{"compound": "oxygen vacancy with 2 incorporated fluorine atoms near the interface of amorphous Al2O3 on amorphous InGaZnO4", "system": "0.2 Å from interface 1 on the amorphous InGaZnO4 side", "method": "HSE06", "remark": "one site in one model; a lower structure may be missing; not checked against measurements", "E_reaction (passivation, F2 reservoir) at EF = E_midgap of amorphous InGaZnO4, negative for exothermic [eV]": -4.50, "passivation reaction energy (negative if exothermic) from 2 HF, releasing H2, Fermi level at mid-gap of amorphous InGaZnO4 [eV]": 1.31}